First-principles data

According to r²SCAN, PaPuN2Se (I4mm) has a VB effective density of states at room temperature of 2.5e+21 cm⁻³, an energy offset ΔE to the next same-spin valence band of 0.07 eV and a separation of the valence-band edges of the two spin channels of 1.44 eV.
According to r²SCAN, Sc4CoRhCu2 (R-3m) has a reflection dip wavelength λ$_{dip}$ of 390 nm and a reflectivity at the dip of 35 %.
At the r2SCAN+U level, monoclinic ZnMnP$_{2}$O$_{7}$ (P2$_{1}$/c, monoclinic) shows a bandgap pressure coefficient α$_{P}$ of -2.3 meV/GPa, a calculated change in band gap per unit volumetric strain of 0.28 eV, a calculated change in the smallest direct energy gap per unit volumetric strain of 0.19 eV, a slope of ln(magnetic moment) vs. ln(volume) of 0.02 and a bulk modulus under hydrostatic loading of 120 GPa.
At the r²SCAN level, cubic NiMn$_{2}$Se$_{4}$ (Fd-3m, cubic) shows a mean Bader basin volume V$_{Bader}$ of Ni of 14.3 Å^3, a mean Bader basin volume V$_{Bader}$ of Mn of 10.9 Å^3 and a mean Bader basin volume V$_{Bader}$ of Se of 26.1 Å^3.
At the r²SCAN level, orthorhombic SrCu$_{2}$Zn$_{3}$ (Cmcm, orthorhombic) shows a bulk resistivity times mean free path along the axis where the product is largest of 18.8 ×10⁻¹⁶ Ω m².
At the r²SCAN level, tetragonal Ti$_{3}$Mo$_{2}$Pd (P4/mmm, tetragonal) shows an E$_{f}$ of -0.28 eV atom⁻¹.
According to r2SCAN+rVV10, monoclinic calcium amidoborane (C2, monoclinic) has an in-plane m$_{e}$* of 0.60 mₑ, a m$_{e}$* (DOS) of 0.72 mₑ, a CB effective density of states at room temperature of 1.5e+19 cm⁻³, an energy distance from the lowest conduction band to the next of 1.10 eV, a hole eff. mass of 2.1 mₑ and a m$_{h}$* (∥ layers) of 1.8 mₑ.
According to r²SCAN, hexagonal HfReSi (P-62m, hexagonal) has a mean atomic volume of 15.7 Å³/atom.
According to r2SCAN+rVV10, cubic Fr$_{2}$NaAmCl$_{6}$ (Fm-3m, cubic) has a mean Bader basin volume V$_{Bader}$ of Fr of 43.1 Å^3, a mean Bader basin volume V$_{Bader}$ of Na of 8.6 Å^3, a mean Bader basin volume V$_{Bader}$ of Am of 19.2 Å^3 and a mean Bader basin volume V$_{Bader}$ of Cl of 33.7 Å^3.
At the r²SCAN level, orthorhombic Mg$_{14}$ZnBi (Amm2, orthorhombic) shows an interband part of Im ε(ω) at a photon energy of 0.5 eV of 182, an interband part of Im ε(ω) at a photon energy of 0.75 eV of 117, an interband part of Im ε(ω) at a photon energy of 1 eV of 83, an interband part of Im ε(ω) at a photon energy of 1.25 eV of 50, an interband part of Im ε(ω) at a photon energy of 1.5 eV of 30 and an interband part of Im ε(ω) at a photon energy of 2 eV of 15.
According to r²SCAN, hexagonal Sm$_{3}$WO$_{6}$(BO$_{3}$) (P6$_{3}$, hexagonal) has a 5d orbital population per Sm atom (occupied states) of 1.1, a centre of gravity of the occupied Sm 5d states with respect to the top of the valence band of -2.59 eV, a 5d orbital population per W atom (occupied states) of 3.0, a centre of gravity of the occupied W 5d states with respect to the top of the valence band of -4.02 eV, a 2p orbital population per B atom (occupied states) of 1.0 and a centre of gravity of the occupied B 2p states with respect to the top of the valence band of -4.21 eV.
According to r²SCAN, hexagonal VCo$_{7}$ (P-6m2, hexagonal) has an E$_{f}$ of 0.03 eV atom⁻¹.
According to r²SCAN, tetragonal Mg$_{4}$Ga$_{2}$N (I4$_{1}$/amd, tetragonal) has a Drude plasma energy ħΩ_p of 3.85 eV, a square root of the mean-square Fermi velocity of 9.32 ×10⁵ m/s, a ρ$_{0}$ × λ of 31.6 ×10⁻¹⁶ Ω m², a plasma frequency along the direction where it is lowest of 2.12 eV, a largest intraband plasma frequency of 4.47 eV and a ρλ product along the best axis of 23.7 ×10⁻¹⁶ Ω m².
According to r²SCAN, cubic Rh$_{3}$Bi (Pm-3m, cubic) has a bulk elastic modulus of 201 GPa.
At the r2SCAN+rVV10 level, RbPbTbBr6 (P-31c) shows a m$_{n}$* parallel to the (001) plane of 4.2 mₑ and an electron effective mass along c of 10 mₑ.
At the r²SCAN level, hexagonal BaAg$_{2}$Al (P6$_{3}$/mmc, hexagonal) shows a fraction of daylight transmitted by a 10-nm-thick film of 52 %, a width of the hyperbolic region of 0.00 eV and an absorptive part ε$_{2}$ of the interband dielectric function averaged from 800 to 2500 nm of 20.
At the r2SCAN shifted to the HSE06 gap level, KNaSb2O4 (C2) shows an energy at which direct absorption first reaches 1 per micrometre of 3.23 eV, a calculated offset of the absorption onset above the band gap of 0.23 eV, an energy at which direct absorption first reaches 10 per micrometre of 4.32 eV, an absorption coefficient at 589 nm from direct transitions of 0.00 per μm and a maximum theoretical PV efficiency for a 0.5-micrometer-thick absorber (direct absorption only) of 2.5 %.
At the r2SCAN+rVV10 shifted to the HSE06 gap level, triclinic C$_{6}$H$_{18}$N$_{8}$O$_{6}$S$_{2}$ (P-1, triclinic) shows an energy at which direct absorption first reaches 1 per micrometre of 4.43 eV, a calculated offset of the absorption onset above the band gap of 0.19 eV, an energy at which direct absorption first reaches 10 per micrometre of 4.55 eV, an absorption coefficient at 589 nm from direct transitions of 0.00 per μm and a maximum theoretical PV efficiency for a 0.5-micrometer-thick absorber (direct absorption only) of 0.0 %.
According to r²SCAN, orthorhombic ZrTi$_{2}$Si (Cmcm, orthorhombic) has an interband part of Im ε(ω) at a photon energy of 3 eV of 14 and an interband part of Im ε(ω) at a photon energy of 5 eV of 8.7.
According to GW (G0W0@r2SCAN), monoclinic Ag$_{2}$SiS$_{3}$ (P2$_{1}$/c, monoclinic) has a calculated bandgap of 2.63 eV.
At the r2SCAN+rVV10 level, BaLa2P (R-3m) shows a Ba magnetic moment of 0.20 μ_B and a La magnetic moment of 0.09 μ_B.
At the r²SCAN level, cubic ScMgRh$_{4}$ (F-43m, cubic) shows a reflection dip wavelength λ$_{dip}$ of 410 nm and a reflectivity at the dip of 56 %.
At the r²SCAN level, CaYPt2 (Pmn21) shows a DOS at the Fermi level of 0.34 per eV per atom.
According to r2SCAN+rVV10, orthorhombic La$_{3}$PtBi (Cmcm, orthorhombic) has an average Bader charge of La of 1.23 e, an average Bader charge of Pt of -2.06 e and an average Bader charge of Bi of -1.64 e.